Computed values

gas-phase reaction WOI3 → WI3 + O; r²SCAN+rVV10//PBE0-D3(BJ) (remark: not checked against measurements); reaction enthalpy at 298 K 702.4 kJ/mol
reaction of Rh(CH2CHCH2)(CO)2 with HI to form RhI(CO)2 and CH3CHCH2 in the gas phase; PW6B95-D3(BJ)//ωB97X-D3(BJ) (remark: the same calculation in ωB97M-V missed its lab check on transition metals' reaction enthalpies); enthalpy of reaction at 298 K -5.4 kJ/mol
gas-phase reaction GeMe3(OMe) → GeHMe3 + HCHO; r²SCAN-D4//PBE0-D3(BJ) (remark: not checked against measurements); reaction enthalpy at 298 K 133.7 kJ/mol
gas-phase protolysis Pt(MeCp)(CH3)3 + N2H4 → Pt(NH2NH)(MeCp)(CH3)2 + CH4; PBE0-D3(BJ)//ωB97X-D3(BJ) (remark: the same calculation in ωB97M-V missed its lab check on transition metals' reaction enthalpies); enthalpy of reaction at 298 K -5.8 kJ/mol